Ta2AlCo5 [C222] / PET-OMat-S (machine-learned potential) / transverse sound velocity v_t of the polycrystalline aggregate: 1.916 km/s / Debye temperature Θ_D from the average sound velocity: 277.3 K
Sb2ScAlO6 [R3m] / DFT (LDA) / transverse sound velocity v_t of the polycrystalline aggregate: 2.861 km/s / Debye temperature Θ_D from the average sound velocity: 412.3 K
In4AuSbAs4 [Imm2] / MACE-MPA-0 (machine-learned potential) / transverse sound velocity v_t of the polycrystalline aggregate: 1.760 km/s / Debye temperature Θ_D from the average sound velocity: 189.6 K
ordered CaMnSn0.75Ge0.25 [I4mm] / DFT-PBEsol (remark: not the ground state) / transverse sound velocity v_t of the polycrystalline aggregate: 2.306 km/s / Debye temperature Θ_D from the average sound velocity: 269.5 K
Ba2SrIn2As2P2 [Cm] / DFT-PBEsol / transverse sound velocity v_t of the polycrystalline aggregate: 2.067 km/s / Debye temperature Θ_D from the average sound velocity: 225.3 K
ordered Ba0.5Ca2.5SiO [Imm2] / DFT (r2SCAN) / transverse sound velocity v_t of the polycrystalline aggregate: 3.269 km/s / Debye temperature Θ_D from the average sound velocity: 382.0 K
ordered Zn0.5Hg0.5S [Pmn21] / Stillinger-Weber (force field) / transverse sound velocity v_t of the polycrystalline aggregate: 2.068 km/s / Debye temperature Θ_D from the average sound velocity: 238.5 K
ordered MgAl0.5Ga1.5O4 [Cm] / DFT-PBEsol / transverse sound velocity v_t of the polycrystalline aggregate: 4.237 km/s / Debye temperature Θ_D from the average sound velocity: 671.0 K
BaSrTiSe4 [P21/m] / DFT-PBEsol / transverse sound velocity v_t of the polycrystalline aggregate: 1.407 km/s / Debye temperature Θ_D from the average sound velocity: 153.6 K
SnGe5SiC [Pm] / PET-OMAD-S (machine-learned potential) / transverse sound velocity v_t of the polycrystalline aggregate: 2.847 km/s / Debye temperature Θ_D from the average sound velocity: 344.8 K
Ba2SrLa3N3O3 [Cm] / MACE-MPA-0+D3(BJ) (machine-learned potential) / transverse sound velocity v_t of the polycrystalline aggregate: 2.750 km/s / Debye temperature Θ_D from the average sound velocity: 342.0 K
ordered LaPtSb0.5As0.5 [C2/m] / DFT-PBEsol / transverse sound velocity v_t of the polycrystalline aggregate: 1.953 km/s / Debye temperature Θ_D from the average sound velocity: 228.6 K
Al2AsSb [P-4m2] / GAM / transverse sound velocity v_t of the polycrystalline aggregate: 3.022 km/s / Debye temperature Θ_D from the average sound velocity: 330.6 K
Sr3CaZn2N3Cl3 [Cm] / PET-MAD-S 1.6+D3(BJ) (machine-learned potential) / transverse sound velocity v_t of the polycrystalline aggregate: 2.679 km/s / Debye temperature Θ_D from the average sound velocity: 330.8 K
Zn3CoN [P4/mmm] / DFT-PBEsol / transverse sound velocity v_t of the polycrystalline aggregate: 1.962 km/s / Debye temperature Θ_D from the average sound velocity: 286.6 K
K2Al2P2S [C2/m] / DFT-PBEsol / transverse sound velocity v_t of the polycrystalline aggregate: 3.102 km/s / Debye temperature Θ_D from the average sound velocity: 355.2 K
Ga2Al4P3As3 [P3m1] / DFT-PBEsol / transverse sound velocity v_t of the polycrystalline aggregate: 3.435 km/s / Debye temperature Θ_D from the average sound velocity: 408.9 K
IrAlS [Pmn21] / SOGGA / transverse sound velocity v_t of the polycrystalline aggregate: 3.038 km/s / Debye temperature Θ_D from the average sound velocity: 402.0 K
K2TlInCl8 [I-4] / DFT-PBEsol / transverse sound velocity v_t of the polycrystalline aggregate: 1.287 km/s / Debye temperature Θ_D from the average sound velocity: 138.2 K
V3Mn6Al2Ga [Immm] / SevenNet-0 (machine-learned potential) / transverse sound velocity v_t of the polycrystalline aggregate: 2.199 km/s / Debye temperature Θ_D from the average sound velocity: 321.4 K
EuAgSF [P4/nmm] / DFT (r2SCAN) / transverse sound velocity v_t of the polycrystalline aggregate: 2.086 km/s / Debye temperature Θ_D from the average sound velocity: 263.1 K
TlGaCl5F [P1] / DFT-PBEsol / transverse sound velocity v_t of the polycrystalline aggregate: 1.868 km/s / Debye temperature Θ_D from the average sound velocity: 220.6 K
ordered Ta1.5Nb0.5GaB [Cm] / PET-OMat-S (machine-learned potential) / transverse sound velocity v_t of the polycrystalline aggregate: 2.965 km/s / Debye temperature Θ_D from the average sound velocity: 395.4 K
V5WN6 [P-62m] / DFT-PBEsol / transverse sound velocity v_t of the polycrystalline aggregate: 5.899 km/s / Debye temperature Θ_D from the average sound velocity: 943.1 K